Computed values

Q: What does r2SCAN meta-GGA give for AgAuMg$_2$ (P4/mmm)?
A: The bulk modulus is 82 GPa.

Task: estimate the r2SCAN meta-GGA result for the (111) surface of diamond-cubic Ge (Fd-3m) (13.3 Å film, hydrogen-capped).
Answer: ionization potential 4.58 eV

Task: estimate the DFT (PBEsol) result for the (001) surface of HfN$_3$Zr$_2$ (Immm) (19.3 Å film).
Answer: surface energy 2.83 J/m²

Task: estimate the r2SCAN+rVV10 result for the (11$\bar{2}$0) surface of Al$_3$Ni (R$\bar{3}$m) (8.6 Å film) (remark: doubtful: it includes the strain energy of another functional's geometry).
Answer: surface energy 1.55 J/m²